Simulation summary

alpha-quartz SiO2 (space group P3221), S on O's site next to a vacancy of O, charge +1, spin 1/2, about C1 symmetry by PBEsol on HSE06 geometries (remark: this charge is never the stable one) -> total net spin on oxygen atoms 0.22 electrons, total net spin on sulfur atoms 0.11 electrons, total net spin on silicon atoms 0.67 electrons
an extra Cu atom in amorphous Ta2N, relaxed from the largest voids, mean over sites by r2SCAN meta-GGA (remark: this method missed its lab check; a learned potential made the glass; an estimate, as the glass settled further at some sites; single hops understate the barrier to diffusion) -> E_sol at the saddle point of the easiest hop, referenced to bulk Cu 1.92 eV
CH3CH2CH2CH(ads) → CH3CH2CH2C(ads) + H(ads) on the Rh(100) surface by r2SCAN+rVV10//rev-vdW-DF2 (remark: the same calculation in rev-vdW-DF2 missed its lab check) -> intrinsic activation energy of the surface step, from the adsorbed reactant 0.03 eV
rock salt MgO, defect pair of a B atom occupying a Mg lattice site and a B atom occupying a Mg lattice site (BMg–BMg), charge +1, spin 1/2, about C2 symmetry, nucleus: O with 1 B at 1.43 Å and 4 Mg at 2.01 to 2.41 Å, 1.43 Å from the atom with the most spin, mean of 2 alike by r2SCAN on HSE06 geometries (remark: this charge is never the stable one; in a test radical the isotropic part was over 25% off the all-electron value) -> ¹⁷O Fermi contact term -27.6 MHz, anisotropic ¹⁷O hyperfine coupling constant b (A∥ = a + 2b) -11.8 MHz
a-In–Ga–Zn–O with cation ratio In:Ga:Zn = 1:4:1, O atom (bonded to 3 Ga; 3.16 Å from the defect) at interstitial H (charge -1; as a hydroxyl; nearest metals Ga at 2.3 Å, Ga at 2.5 Å, Ga at 2.5 Å, Ga at 2.6 Å and Ga at 2.7 Å) by r2SCAN meta-GGA (remark: such values missed their lab check; a learned potential made the glass; it may ionize in a larger cell; metals trap two of the electrons, and in HSE06 such forms are almost never as stable as charge +1) -> ¹⁷O quadrupole coupling C_Q (eQV_zz/h) 4.62 MHz, ηQ 0.55
homogeneous gas reaction in which Pt(CH3)2(CO)2 and GeH4 swap ligands to yield PtH(CH3)(CO)2 and GeH3CH3 by PW6B95-D3(BJ)//ωB97X-D3(BJ) (remark: not checked against measurements) -> enthalpy change from reactants to products at 298 K -28.2 kJ mol⁻¹
IrSi (space group Pnma), W on Si's site by r2SCAN meta-GGA -> Bader charge on W 1.36 e, W site moment, m(W) 0 μ_B, relaxation volume ΔV_rel 7.0 Å³, minimum W-Ir distance 2.44 angstrom, minimum W-Si distance 2.83 angstrom
gas-phase formation of WO(CH3S)Cl3 and HCl from WOCl4 and CH3SH by protonolysis by CCSD(T)//ωB97X-D3(BJ) (remark: the same calculation in ωB97M-V missed its lab check on transition metals' reaction enthalpies) -> enthalpy change from reactants to products at 298 K 2.0 kJ mol⁻¹
the reaction C6H6* → CHCHCHCHCHCH* on Ir(100) by optB88-vdW//rev-vdW-DF2 (remark: the same calculation in rev-vdW-DF2 missed its lab check) -> intrinsic activation energy of the surface step, from the adsorbed reactant 1.58 eV, apparent activation barrier, referenced to the gas-phase reactant -1.33 eV
a-In–Ga–Zn–O with cation ratio In:Ga:Zn = 3:2:1, Zn atom (bonded to 4 O; 3.53 Å from the defect) at an O vacancy (charge 0; the missing O was bonded to 3 In; nearest metals In at 1.7 Å, In at 2.0 Å, In at 2.3 Å, Ga at 3.0 Å and Ga at 3.5 Å) by r2SCAN meta-GGA (remark: such values missed their lab check; a learned potential made the glass; the sign means little, as η is near 1) -> nuclear quadrupole coupling constant C_Q of ⁶⁷Zn -7.4 MHz, ηQ 0.97
the reactant complex of the gas-phase protolysis Pt(CH3)2CpF + HF → Pt(CH3)CpF2 + CH4, singlet by ωB97X-D3(BJ) -> platinum–carbon distance for the bond that the reaction cleaves 2.05 angstrom, MBO of the Pt–C bond that breaks in the reaction 0.91, hydrogen–fluorine distance for the bond that the reaction cleaves 0.97 angstrom, MBO of the H–F bond that breaks in the reaction 0.84, platinum–fluorine distance for the bond that the reaction forms 3.47 angstrom, Pt-F MBO (bond formed on reaction) 0.05
O vacancy near the interface of a-HfO2 on ML WSe2, 3-coordinate site (bonded to Hf) in a-HfO2, 3.2 Å away from interface 1, electron chemical potential at the single-layer WSe2 VBM, O2 molecules as reservoir by r2SCAN+rVV10 (remark: one site in one model; the defect moves or rebonds away from this site; not checked against measurements) -> E_f (q = +1) 4.66 eV, E_f (q = 0) 6.08 eV
S/Ge(100), coverage 12.5 S nm⁻², adsorbed on the clean p(2×2) buckled-dimer reconstruction, 1.28 nm² slab cell by RPBE//r2SCAN+rVV10 (remark: a rebuilt layer, which a real surface needn't reach; r2SCAN+rVV10 missed its lab check on level shifts) -> surface-modification-induced change in vacuum level relative to the electrostatic potential at the slab center 1.14 eV
pre-reactive complex of the abstraction TiI4 + GeH3 → TiI3 + GeH3I in the gas phase, S = 1/2 by ωB97X-D3(BJ) -> titanium–iodine distance for the bond that the reaction cleaves 2.49 angstrom, MBO of the Ti–I bond that breaks in the reaction 1.31, germanium–iodine distance for the bond that the reaction forms 3.85 angstrom, Ge-I MBO (bond formed on reaction) 0.04
clean monoclinic HfO2(-111) surface, C atom (bonded to 3 H and Pt; one of 2 alike) of intact adsorbed Pt(MeCp)Me3, at a coverage of 0.76/nm² by HSE06 ΔSCF on r2SCAN+rVV10 geometries (remark: its lab check passed, but had no case like this) -> C 1s BE (vs. E_vac of the adsorbate-free surface, one-point calibration to experiment) 289.32 eV
a-In–Ga–Zn–O with cation ratio In:Ga:Zn = 3:1:2, O atom (neighbours Zn at 1.92 Å (which has 4 O), In at 2.03 Å (5 O), In at 2.11 Å (6 O)), sample 6, generated by quenching, no defect introduced, smeared by 1 eV, energy axis anchored to the peak position measured for ZnO by LAK with a full core hole on r2SCAN geometries (remark: not checked against measurements; a learned potential made the glass) -> peak absorption cross section at the oxygen K edge (1st peak out of 3) 0.88 Mb, X-ray absorption cross-section σ at the 2nd of 3 O K-edge peaks 0.89 Mb, absolute height of the 3rd of 3 oxygen K-edge absorption peaks 0.33 Mb
wurtzite OZn, Bi atom occupying a Zn lattice site (BiZn), charge +2, spin 1/2, about C3v symmetry, nucleus: Zn with 4 O at 1.93 to 2.08 Å, 2.08 Å from the atom with the most spin, mean of 3 alike by DD-PBE0 on HSE06 geometries (remark: the isotropic part lacks core polarization) -> a_iso(⁶⁷Zn) -3.99 MHz, ⁶⁷Zn anisotropic hyperfine constant b (A∥ = a + 2b) 0.40 MHz
In-Zn-O in the amorphous phase (In:Zn at. ratio 1:3), O atom (neighbours Zn at 1.88 Å (which has 4 O), Zn at 1.94 Å (4 O), Zn at 1.97 Å (4 O), Zn at 1.99 Å (4 O)), sample 6, generated by quenching, no defect introduced, smeared by 1 eV, energy axis anchored to the peak position measured for ZnO by r2SCAN with a full core hole (remark: not checked against measurements; a learned potential made the glass) -> peak absorption cross section at the oxygen K edge (1st peak out of 3) 0.79 Mb, X-ray absorption cross-section σ at the 2nd of 3 O K-edge peaks 1.17 Mb, absolute height of the 3rd of 3 oxygen K-edge absorption peaks 0.40 Mb
CW (space group P-6m2, No. 187), freestanding 1.28-nm-thick (0001)-oriented thin film, 9 atomic layers, W-terminated on both sides, ordered N adlayer of 6.8 atoms/nm² on the top surface, T = 300 K, transport along [1-100] by PBEsol + non-self-consistent spin-orbit coupling on rescaled r2SCAN geometries (remark: not checked against measurements) -> ballistic electrical conductance per unit transverse length 7.67 G₀/nm, area-specific ballistic conductance G_bal/A 0.467 ×10¹⁵ S/m², ballistic conductance per area normalized to the bulk value 1.57, bulk-normalized conductivity (CRTA, same τ as bulk) 1.33, ballistic conductance normalised by that of the bare film for the same transport direction 1.09
β-Ga2O3 (space group C2/m, No. 12), defect pair of a Zn atom occupying a Ga lattice site and a Cl atom occupying an O lattice site (ZnGa–ClO), most stable configuration of each charge state by HSE06 hybrid DFT (remark: the supercell may bias an open shell's anisotropy; not checked against measurements) -> Fermi level above EV at which the stable charge state changes between +2 and +1, for a hydrostatic volume change of -1.5% 0.329 eV, Fermi level above EV at which the stable charge state changes between +2 and +1, for a hydrostatic volume change of +1.5% 0.311 eV, thermodynamic transition level ε(+2/+1) relative to the valence band maximum under +2% biaxial strain in the (001) plane 0.037 eV, CTL (+2/+1) referenced to the valence band edge at -1% strain, uniaxial loading along [100] 0.414 eV, CTL (+2/+1) referenced to the valence band edge at +1% strain, uniaxial loading along [100] 0.216 eV
alpha-Al2O3, defect pair of a Zn atom occupying an Al lattice site and a Zn atom occupying an Al lattice site (ZnAl–ZnAl), charge 0, spin 1, about Ci symmetry, nucleus: O with 4 Al at 1.87 to 2.01 Å, 2.59 Å from the atom with the most spin, mean of 2 alike by r2SCAN on HSE06 geometries (remark: HSE06, which gave the structure, may spread the hole too far; in a test radical the isotropic part was over 25% off the all-electron value) -> ¹⁷O Fermi contact term -5.33 MHz, anisotropic ¹⁷O hyperfine coupling constant b (A∥ = a + 2b) -5.55 MHz
transport of a substitutional Co atom with an accompanying vacancy on the Al sublattice along the Σ3 (111)[1-10] symmetric tilt grain boundary of CsCl-prototype RhAl by r2SCAN meta-GGA (remark: not checked against measurements) -> migration energy along [1-10] 2.21 eV, migration energy along [11-2] 2.21 eV, lowest-direction migration energy relative to bulk -0.39 eV, migration barrier in the easiest direction minus the bulk's, plus the segregation energy -1.26 eV
Sn substituting for Al at the (112)[1-10] symmetric tilt grain boundary in θ-CuAl2, substituting for Al 3.1 Å from the boundary plane, one solute atom per 0.83 nm² by r2SCAN meta-GGA (remark: not checked against measurements) -> energy change on moving the solute from a substitutional site in bulk CuAl2 to the segregation site 0.01 eV
a-In–Ga–Zn–O with cation ratio In:Ga:Zn = 1:1:2, O atom (bonded to 2 In and 2 Zn; 3.23 Å from the defect) at an O vacancy (charge +2; the missing O was bonded to 2 In, 1 Ga and 1 Zn; nearest metals In at 2.3 Å, Zn at 2.5 Å, Ga at 2.8 Å, In at 2.8 Å and Ga at 3.0 Å) by r2SCAN meta-GGA (remark: not checked against measurements; a learned potential made the glass; without the cell's charged background, about 0.2 eV higher per unit of positive charge; with the core hole its sign may differ) -> initial-state O 1s core-level binding energy shift relative to the O average in the defect-free film 0.48 eV, O 1s binding energy shift in the initial-state approximation, relative to the same atom without the defect 0.14 eV